Calculated properties

crystal, symmetry, case, theory, remark, result
"amorphous mixed oxide of indium, gallium and zinc in the atomic proportions 2:1:3", -, "Zn atom (with a share of the trapped electrons; neighbours O at 1.93, 2.03 and 2.17 Å; nearest metal Zn at 2.41 Å; 2.7 Å from the defect) at interstitial H (charge -1; as a hydroxyl; nearest metals Zn at 2.3 Å, Zn at 2.4 Å, Zn at 2.5 Å, In at 2.5 Å and Zn at 2.7 Å)", r2SCAN ΔSCF, "not checked against measurements; a learned potential made the glass; it may ionize in a larger cell; metals trap two of the electrons, and in HSE06 such forms are almost never as stable as charge +1; includes a lasting rearrangement of the glass; without the cell's charged background, about 0.2 eV higher per unit of positive charge", ΔBE(Zn 2p) relative to the Zn mean in the defect-free film -0.15 eV
AlCl3 adsorbed on AlN(10-10) with one NH2 on each top Al and one H on each top N, -, molecularly adsorbed at 1.08 per nm², RPBE-D3//r2SCAN+rVV10, "not checked against measurements; counts from the monomer, though the vapour can be largely dimers", "adsorption energy, negative when adsorption is favourable -2.19 eV"
"amorphous mixed oxide of indium, gallium and zinc in the atomic proportions 2:2:1", -, "O atom (bonded to 3 In and 1 Zn at 1.93 to 2.61 Å), melt-quench model no. 8, without defects", r2SCAN with semicore states, such values missed their lab check; a learned potential made the glass, ¹⁷O quadrupole coupling constant (C_Q) 2.24 MHz
cubic aluminium, Fm-3m, "cleavage fracture on a (111) plane decorated with Ge_Al substitutional defects, 1 Ge per 4 primitive in-plane unit cells (planar density 3.63 × 10¹⁴ cm⁻²), electrically neutral cell, fracture plane between layers initially 2.30 Å apart", r2SCAN+rVV10 on r2SCAN geometries, the same calculation in r2SCAN missed its lab check, "E_seg per Ge atom (bulk → relaxed cleavage surface, negative values weaken cohesion) -0.40 eV; relative change in relaxed W_sep vs. the pure crystal -10.5 %"
a-SiO2 with 4.1 F/nm², -, "inhibitor layer of aniline (bound by aniline + F* → C6H6N* + HF), cell footprint 1.45 nm²", optB88-vdW//r2SCAN+rVV10, r2SCAN+rVV10 missed its lab check on layers' densities and losses; one patch of a glass that a learned potential made; the full layer is unfavourable at 200 °C and 100 Pa; the slab has a lower form; this layer may not form, "differential adsorption reaction energy per molecule, 2.8 → 3.4 molecules/nm² (negative = exothermic) 0.32 eV; differential adsorption reaction energy per molecule, 3.4 → 4.1 molecules/nm² (negative = exothermic) 0.92 eV"
layered hexagonal (held flat) GaN with Yb on 4.17% of the cation sites, -, "stress-free, one quasi-random Ga46Yb2N48 cell", r2SCAN+rVV10, the same calculation in HSE06 missed its lab check; 4f levels left out, theoretical bandgap energy (counting any defect levels) 1.8 eV
tetragonal titanium monoaluminide, P4/mmm, "isolated [110] nanowire with a diameter of 0.6 nm, made, indices of the four-atom cell, 5 atoms per repeat, as Al3Ti2", RPBE on rescaled r2SCAN geometries, this method missed its lab check on elements' work functions, work function 4.10 eV
a-SiCN:H with 39 at.% H (modeled as Si36N22C28H54), -, "one Ne atom, bottleneck geometry for a single cell: centre to nearest atom of the empty glass 1.96 Å, shortest guest–glass separation Ne···H 2.19 Å", r2SCAN+rVV10, the glass is a bond-switching model, "jump distance 5.3 Å; largest shift in position of a glass atom from before to after the hop 0.5 Å; hopping barrier for that one jump from its shallower minimum, using coarser settings 0.15 eV; single-hop migration barrier from the deeper site (coarser settings) 0.19 eV"
the gas-phase reaction Zn(C2H5)(hfac) → Zn(hfac) + C2H5, -, hfac: hexafluoroacetylacetonate, r2SCAN+rVV10//PBE0-D3(BJ), not checked against measurements, reaction enthalpy ΔrH at T = 298 K 263.2 kJ mol⁻¹
"W (110), bare", -, "H2 adsorbed on a full inhibitor layer of methanesulfonic acid (bound by MeSO3H → CH3SO3* + ½ H2; 6.1 per nm²), cell footprint 1.48 nm²", transition-state theory on r2SCAN+rVV10, this method missed its lab check on layers' densities and losses, log10 of the frequency factor for molecular desorption in s⁻¹ at 250 °C 12.7; log10 of the molecular desorption rate constant in s⁻¹ at 150 °C 12.9; log10 of the molecular desorption rate constant in s⁻¹ at 250 °C 12.9; log10 of the molecular desorption rate constant in s⁻¹ at 350 °C 12.8; log10 of the molecular desorption rate constant in s⁻¹ at 450 °C 12.8
low-k organosilicate glass (SiCOH) with a 1:3 CH3:Si ratio (Si30C10O55H30 supercell), -, "one HCl molecule, at the migration bottleneck of one glass model, centred 1.48 Å from the nearest atom before gas insertion, tightest contact 1.78 Å from guest H to host H", rev-vdW-DF2 on r2SCAN+rVV10 geometries, "not checked against measurements; the glass is a bond-switching model; the top is approximate, as no saddle converged", energy barrier for permeation from the gas phase to the highest saddle point on the most favourable path through the glass 0.04 eV; migration energy Em (deepest site to the peak of the lowest-barrier path across the glass) 0.46 eV
BHN(C(CH3)(NCH3))(CH3)* → BN(C(CH3)(NCH3))(CH3)* + H* on the Rh(111) surface, -, -, r2SCAN+rVV10//rev-vdW-DF2, the same calculation in rev-vdW-DF2 missed its lab check; the slab's lower magnetic state isn't used, reaction barrier measured from the adsorbed reactant 0.12 eV